First-principles data

1. Pd6Ga8Al in R-3, neutral Ga self-interstitial (Ga_{i}), 30-atom cell: vdW-DF-cx D(E) averaged from about 0.4 eV below to about 0.4 eV above EF 0.258 states/eV per atom
2. TaMo8 in I4/mmm: r2SCAN+SOC D(E) averaged from about 0.4 eV below to about 0.4 eV above EF 0.535 states/eV per atom
3. SrZn4Si3 in P4/mmm, Zr substitutional on Sr (Zr_{Sr}), 1 in 4: r2SCAN-L D(E) averaged from about 0.4 eV below to about 0.4 eV above EF 0.275 states/eV per atom
4. Ba5InSi2 in Fmmm, Al substituting for In, 1 in 4: PBEsol D(E) averaged from about 0.4 eV below to about 0.4 eV above EF 0.895 states/eV per atom
5. La2Cu2O5 in Pbam: optB88-vdW D(E) averaged from about 0.4 eV below to about 0.4 eV above EF 0.249 states/eV per atom
6. Fe3Co5 in R-3m, neutral B interstitial (B_{i}), 32-atom cell: r2SCAN D(E) averaged from about 0.4 eV below to about 0.4 eV above EF 0.611 states/eV per atom, spin polarization near EF -55.60 %, net spin magnetization integrated over the cell 70.31 μ_B, maximum spin magnetic moment on a single atom 3.062 μ_B
7. Sn3Ge6Si in Cm, Sb substitutional on Ge (Sb_{Ge}) (site 2 of 6), 1 in 18: r2SCAN D(E) averaged from about 0.4 eV below to about 0.4 eV above EF 0.171 states/eV per atom
8. Ti2WMn3 in P4/mmm, Fe substitutional on Mn (Fe_{Mn}) (8-fold site), 16.7% Fe: MS0 (remark: doubtful: the average over energy may be far from the value at the Fermi level itself, and can even change the other way) D(E) averaged from about 0.4 eV below to about 0.4 eV above EF 0.358 states/eV per atom
9. Ca3Pd2 in P4/mbm: r2SCAN+SOC D(E) averaged from about 0.4 eV below to about 0.4 eV above EF 0.423 states/eV per atom
10. CaLaAl2Si2 in P-3m1, neutral Ca self-interstitial (Ca_{i}), 24-atom cell: GAM (remark: doubtful: it relaxed to a cell whose proportions differ from the given one's by over 8%) D(E) averaged from about 0.4 eV below to about 0.4 eV above EF 0.439 states/eV per atom
11. Ta3W4Cr in P4/mmm: optB88-vdW D(E) averaged from about 0.4 eV below to about 0.4 eV above EF 0.564 states/eV per atom
12. Hf2Cr3Si in P63/mmc, Ge substitutional on Si (Ge_{Si}), 16.7% Ge: r2SCAN D(E) averaged from about 0.4 eV below to about 0.4 eV above EF 0.879 states/eV per atom
13. SnGe4 in Cm, Al substituting for Sn (site 1 of 2), 1 in 6: HSE06 D(E) averaged from about 0.4 eV below to about 0.4 eV above EF 0.129 states/eV per atom
14. Co7Ni in Fm-3m: PBEsol D(E) averaged from about 0.4 eV below to about 0.4 eV above EF 1.111 states/eV per atom, spin polarization near EF -62.61 %, polycrystalline shear modulus in the Voigt-Reuss-Hill approximation 106.8 GPa, Hill-averaged Young's modulus 278.4 GPa, single-crystal elastic constant C11 311.5 GPa, single-crystal elastic constant C12 198.9 GPa
15. Ti2WMoC3 in P1: r2SCAN+SOC D(E) averaged from about 0.4 eV below to about 0.4 eV above EF 0.348 states/eV per atom
16. Ba2ScPbO6 in Fm-3m, neutral C interstitial (C_{i}), 30-atom cell: PBEsol (remark: doubtful: the average over energy may be far from the value at the Fermi level itself, and can even change the other way) D(E) averaged from about 0.4 eV below to about 0.4 eV above EF 0.089 states/eV per atom